Calculated properties

We ran r2SCAN with HSE06 band edges on a vacant antimony site (Vac_Sb) in H1 K2 S4 Sb1 Zn1 [No. 2] (remark: further charges may be stable) and found that its emission width at 300 K (hole capture at charge -3) is 0.37 eV.